Calculated properties

Compound; Symmetry; Case; Functional; Remark; Result
CuAu-I ordered In0.5Ga0.5As; -; Hg_Ga, In and Ga in alternate (001) planes (the real alloy is mostly random), charge -1, atom: As with 1 Ga at 2.42 Å, 2 In at 2.59 Å and 1 Hg at 2.63 Å, 2.6 Å from the defect; r²SCAN ΔSCF; "such values missed their lab check; one k-point can split like atoms by about 0.3 eV"; "core-level As 3d binding-energy shift (relative to the perfect crystal) -0.50 eV; initial-state part of the As 3d shift (relative to the perfect crystal) -0.46 eV; final-state (screening) part of the As 3d shift (relative to the perfect crystal) -0.04 eV"
free-standing (-111) slab of monoclinic (P21/c) HfO2 with 6 cation layers; -; clean surfaces, 2 Lu substituting for Hf and 1 O vacancy per 44 Å² cell, dopants in the subsurface (second) cation layer; r²SCAN+rVV10; "this method missed its lab check; includes a move of the O vacancy to the surface"; segregation energy from the film's middle (negative if favorable) -0.568 eV per Lu
SiH3CH3 on CO-precovered (5.7 nm⁻²) Ni-terminated δ-Ni2Si(100), b<a<c; -; simulation cell of 1.05 nm² in the surface plane; rev-vdW-DF2; "this method missed its lab check on clean surfaces; the layer rearranges into a higher form than its reference, and a lower one may exist"; adsorption energy (negative if bound) -1.39 eV
Al; Fm-3m; randomly placed Mg atoms on Al sites, 25.0 per 100 lattice sites; r²SCAN on PBEsol geometries; -; "rough share of the projected density of states at the Fermi level (on Al) 80 %; rough share of the projected density of states at the Fermi level (on Mg) 20 %"
MgF2(110); -; ligand transfer F* + AlCl2(CH3) → Cl* + AlFCl(CH3), which hands Cl to a top Mg atom (originally bonded to 5 F), 1.58 nm² cell; r²SCAN+rVV10; the ligand ends on another atom; Cl-Mg distance in the product between the atoms that were meant to bond 3.78 Å
amorphous InGaO_x (In/Ga = 1/1); -; "Ga atom (bonded to 4 O; to 5 O without the defect; 3.31 Å from the defect) at an O vacancy with one H 2.1 Å away (charge -1; as H on metal; the missing O was bonded to 3 Ga; the metals nearest to the vacant site are Ga at 1.7 Å, In at 1.7 Å, Ga at 2.7 Å, Ga at 3.3 Å and Ga at 3.4 Å)"; DFT-r2SCAN; "such values missed their lab check; a learned potential made the glass; metals trap two of the electrons, and in HSE06 such forms are almost never as stable as charge +1; includes a lasting rearrangement of the glass"; "quadrupole coupling C_Q of ⁷¹Ga 11.4 MHz; field-gradient asymmetry η 0.61"
adsorbed Ti(C6H6) on Si/Ti-terminated Ti5Si3(0001); -; -; rev-vdW-DF2; "this method missed its lab check; the program warned about an electronic state"; formation energy (against Ti(s), CH4(g) and H2(g)) 4.05 eV
sphalerite-structure GaN:(Mg,Mo) with 12.5 at.% Mg and 4.17 at.% Mo relative to all cations; -; σ = 0, single SQS configuration, Ga40Mg6Mo2N48; DFT (LDA); not checked against measurements; lattice constant a 4.496 Å
BN; F-43m, No. 216; vanadium on the boron site at the undissociated screw dislocation, b = 1/2⟨110⟩, line direction ⟨110⟩, lowest-energy core structure found, one defect per 10.2 Å of line; HSE06 on r²SCAN geometries; the same calculation in r2SCAN missed its lab check in Si; "binding energy to the dislocation (positive if they attract, Fermi level 1.71 eV above the valence band) 2.22 eV; binding energy to the dislocation (positive if they attract, Fermi level 4.51 eV above the valence band) 2.95 eV"
amorphous Al2O3 on β-Ga2O3(-201); -; "O atom (bonded to 3 Al at 1.76 to 2.04 Å; 1.7 Å from the defect's centre; 3.5 Å into the amorphous Al2O3 from the interface) at an O vacancy (charge +2; 1.9 Å into the amorphous Al2O3 from the interface) in a stack"; r²SCAN ΔSCF on HSE06 geometries; "atoms' shifts narrowly missed their lab check; one small model of the interface; the glass has partly ordered; includes this model's interface dipole"; core-level O 1s binding-energy shift (relative to the mean line inside the β-Ga2O3 without the defect) 1.05 eV
SiH2I2 adsorbed on bare Cu(100); -; coverage 0.99 per nm², reacted: split into SiH2 (on Cu) and 2 × I (on Cu), 2 I-Si bonds opened; r²SCAN+rVV10; "this method missed its lab check; other products may be lower"; reactive adsorption energy from the gas (negative if exothermic) -3.70 eV
wurtzite AlN; -; Be_Al–Zr_Al center, charge +1, spin 1/2, about C1 symmetry, nucleus: N with 4 Al at 1.89 to 1.90 Å, 2.87 Å from the atom with the most spin; r²SCAN on HSE06 geometries; in a test radical the isotropic part was over 25% off the all-electron value; "isotropic ¹⁴N hyperfine coupling a 4.79 MHz; axial ¹⁴N hyperfine coupling b (A∥ = a + 2b) 2.93 MHz"
reaction AlI* → Al* + I* on Al-terminated Al3Ta(110) precovered with 17.2 Al per nm²; -; simulation cell of 1.4 nm² in the surface plane; RPBE//rev-vdW-DF2; the surface itself rearranges; "activation barrier from the adsorbed reactant 0.61 eV; reverse activation barrier from the separately adsorbed products 0.31 eV; energy of the transition state relative to the gas-phase reactant -0.85 eV"
Si2N2O; Cmc21, No. 36; C_N–v_N center, most favourable atomic arrangement for each defect charge; DFT-HSE06; not checked against measurements; "relaxation volume (charge -1, Fermi level at the valence band top) 2.9 Å³; relaxation volume (charge -1, Fermi level at the conduction band bottom) -6.4 Å³"
one Si atom on free-standing monolayer h-BN with a 21.8° tilt grain boundary of pentagons and heptagons containing B–B bonds; -; the relaxed defect's faces differ, one named the top side; transition-state theory on rev-vdW-DF2 on r²SCAN+rVV10 geometries; "not checked against measurements; bonds of the sheet break open; the atom probably desorbs more easily than it passes; rough, by a factor of ten or more; no tunnelling"; "log10 of the rate of crossing the barrier through the sheet in s⁻¹ (from where it lands from above, 25 °C) -23.7; log10 of the rate of crossing the barrier through the sheet in s⁻¹ (from where it lands from above, 400 °C) -3.7"
aqueous-phase oxidation of SiH3-GeH3 (a model cluster for SiGe) with H2SO5 at the Si-Ge bond; -; 3 extra waters included explicitly, relative to the preassociated etchant at 1 M, single-step oxidation path; ωB97M-V/SMD//B3LYP-D4; "this method missed its lab check; ωB97M-V's barriers for Ge and SiGe are far above those from measured etch rates"; "Gibbs energy barrier at 25 °C (largest rise from the reactants or any minimum reached first) 133.7 kJ/mol; log10 of the Eyring rate per bond in s⁻¹ (25 °C, 1 mol/L of preassociated etchant) -10.6"
adsorbed CuI on the aluminum-terminated (001) surface of θ-phase CuAl2 precovered by 19.2 hydrogen atoms per square nanometer; -; simulation cell of 1.46 nm² in the surface plane; r²SCAN+rVV10//rev-vdW-DF2; the same calculation in rev-vdW-DF2 missed its lab check on clean surfaces; "adsorption energy (negative if bound) -4.02 eV; change in adsorption energy from the clean surface (positive if weaker) -0.52 eV"
atomic Pb on a single HfS2 sheet (1T polytype, isolated adatom); -; -; transition-state theory on r²SCAN+rVV10; "this method missed its lab check on barriers; the search for paths was incomplete; may depend on the cell and k-mesh"; "rate per path of hopping in the easiest direction (25 °C) 3.8e+06 s⁻¹; rate per path of hopping in the easiest direction (100 °C) 5.8e+07 s⁻¹; rate per path of hopping in the easiest direction (250 °C) 1.3e+09 s⁻¹; rate per path of hopping in the easiest direction (400 °C) 7e+09 s⁻¹"
ZnTe:Al (F-43m, [Al] = 1.1×10²¹ cm⁻³, 6.25% of the Zn sublattice); -; neutral dopants in a periodic supercell, lattice constants fixed at the undoped r2SCAN+rVV10 values, without SOC; LAK on r²SCAN geometries; the same calculation in HSE06 missed its lab check; calculated change in the band gap on doping (between the host-like band edges) -0.023 eV
second intermediate in the aqueous cleavage of the Si-Si bond of SiH(OH)-SiH2 in the ring SiH(OH)(SiH2)4 (a cluster model of amorphous silicon) by OH⁻; -; "3 further explicit waters, etchant at 1 mol/L, associative path; at this point: with the bond broken and a new group on the center"; B3LYP-D4/C-PCM; -; Si-Si distance (bond to the leaving group) 4.282 Å
Si0.5Ge0.5(100)-(2×1), with one Cl on each dimer atom; -; "etch step (*Si)SiCl3 + Cl(g) → *Si• + SiCl4(g) (Cl• breaking the last Si-Si back bond; once the site has reacted with 2 Cl2), at a site where one Si atom starts bonded to Cl at 2.05, Cl at 2.06, Cl at 2.06, Si at 2.46 Å, 1.22 nm² cell"; HSE06-D3(BJ)//r²SCAN+rVV10 with a ωB97M-V cluster correction; "r2SCAN+rVV10 missed its lab check on barriers; includes the strain of a crowded layer; one random arrangement of the alloy; semilocal DFT tends to lower or remove radicals' barriers; without the halogen atom's spin-orbit coupling"; transition-state energy (relative to the separated reactants) 0.38 eV
W deposition reaction WOCl4(g) + 4/3 NH3(g) → W(s) + 2/3 N2(g) + 1/2 O2(g) + 4 HCl(g); -; -; ωB97M(2) with measured sublimation enthalpies; the same calculation in ωB97M-V missed its lab check; reaction enthalpy at 298 K 4.13 eV
amorphous InZnO_x (In/Zn = 1/5); -; "O atom (bonded to 4 Zn; 3.70 Å from the defect) at an O vacancy with one H 2.3 Å away (charge -1; as H on metal; the missing O was bonded to 1 In and 4 Zn; the metals nearest to the vacant site are Zn at 1.5 Å, Zn at 1.7 Å, Zn at 2.0 Å, Zn at 2.4 Å and In at 2.4 Å)"; DFT-r2SCAN; "such values missed their lab check; a learned potential made the glass; it may ionize in a larger cell; metals trap two of the electrons, and in HSE06 such forms are almost never as stable as charge +1; the sign means little, as η is near 1"; "quadrupole coupling C_Q of ¹⁷O 1.77 MHz; field-gradient asymmetry η 0.93"
diamond (110) (H-terminated apart from the reacting site); -; reaction PH3(g) → PH2* + H* (dissociative adsorption) at two bonded surface atoms (bare C and bare C), 1.07 nm² slab cell; r²SCAN+rVV10; not checked against measurements; "adsorption energy before reaction (negative if bound) -0.26 eV; reaction energy (from the separated reactants to the product) -2.34 eV"
thermal ALD of Ir on Ir(211) from Ir(CH2CHCHCH2)Cp, then O3; -; doses: 10 Pa for 2 s then 100 Pa for 10 s, with 5 s purges; a mean-field microkinetic model on RPBE//rev-vdW-DF2 (worse than guessing on published processes); "this model missed its lab check; every site acts as a step edge in the model; the precursor already loosens a ligand as it lands; the model has no sink for the precursor's carbon, so any that stays limits growth; crowding rests on a rough rule; saturation is unsure, as dense layers rebuild the surface; etching, with solid C favoured; that may be false, as this functional puts deposition too far uphill; etching may be this functional's error"; net Ir growth per cycle (100 °C) -6.6e+06 atoms/nm²
a-In–Ga–Zn–O with cation ratio In:Ga:Zn = 1:3:2; -; "Ga atom (bonded to 4 O; 3.53 Å from the defect) at an O vacancy (charge 0; the missing O was bonded to 2 Ga and 1 Zn; nearest metals Ga at 1.5 Å, Ga at 1.6 Å, Zn at 1.9 Å, Ga at 3.5 Å and Zn at 3.5 Å)"; DFT-r2SCAN; "not checked against measurements; a learned potential made the glass; with the core hole its sign may differ"; "initial-state Ga 1s binding-energy shift (relative to its element's mean in the defect-free film) 0.03 eV; initial-state Ga 1s binding-energy shift (relative to the same atom without the defect) 0.03 eV"
sphalerite ZnSe; -; Al_Zn, defects of charge +1 at 1 × 10²⁰ cm⁻³, no scattering by free electrons or holes; PBEsol (partly with r²SCAN force constants) + T-matrix and Boltzmann transport; "the same calculation in r2SCAN missed its lab check on dopants that give free carriers; the defect's scattering is probably a little low"; "reduction of the lattice thermal conductivity at 300 K 9.6 %; added thermal resistivity at 300 K 5.8 m K/kW"
IrO2; P42/mnm, No. 136; vanadium diffusion via vacancies, on the Ir sublattice, in a pair with one Ir vacancy; PBEsol on r²SCAN geometries; the same calculation in r2SCAN missed its lab check; activation energy of diffusion at a fixed vacancy concentration 3.93 eV
amorphous In-Zn oxide (In:Zn = 1:1); -; "O atom (bonded to 2 In and 2 Zn; 2.99 Å from the defect) at an O vacancy holding one H (charge -1; as H on metal; the missing O was bonded to 1 In and 3 Zn; nearest metals Zn at 2.2 Å, Zn at 2.2 Å, Zn at 2.2 Å, In at 2.3 Å and Zn at 2.7 Å)"; LAK on r²SCAN geometries; "such values missed their lab check; a learned potential made the glass; it may ionize in a larger cell; metals trap two of the electrons, and in HSE06 such forms are almost never as stable as charge +1"; quadrupole coupling C_Q of ¹⁷O 0.84 MHz
4H-SiC; P63mc; interstitial Ru, net spin 1 μB at charge +1 and 0 μB at charge 0, in a metastable form at charge 0; HISS; one charge is never the lowest (negative U); "mass-weighted displacement ΔQ between the charge states (+1/0) 3.25 amu^½ Å; largest displacement of an atom between the charge states (+1/0) 0.28 Å"
mixed adlayer of H2S, SH and H on sphalerite-structure ZnS(110), formed by adsorbing one molecule per top-layer Zn and dissociating a third of the molecules; -; band of the antisymmetric C-H stretch of CH3 bonded to Si (6 modes per cell) at the reacting site after the step S-H* + SiMe3(NMe2) → S-SiMe3* + HNMe2, lateral cell size 1.2 nm²; r²SCAN+rVV10; the product may have lower forms; "mean length of the stretching bonds 1.093 Å; Cartesian force constant between the bond's two atoms (along the bond) 30.2 eV/Å²"
amorphous GaZnO_x (Ga/Zn = 1/2); -; "O atom (bonded to 1 Ga and 2 Zn; 3.56 Å from the defect) at interstitial H (charge -1; as a hydroxyl; nearest metals Ga at 2.4 Å, Zn at 2.4 Å, Zn at 2.5 Å, Zn at 2.6 Å and Zn at 2.7 Å)"; DFT-r2SCAN; "such values missed their lab check; a learned potential made the glass; metals trap two of the electrons, and in HSE06 such forms are almost never as stable as charge +1"; "quadrupole coupling C_Q of ¹⁷O 5.52 MHz; field-gradient asymmetry η 0.25"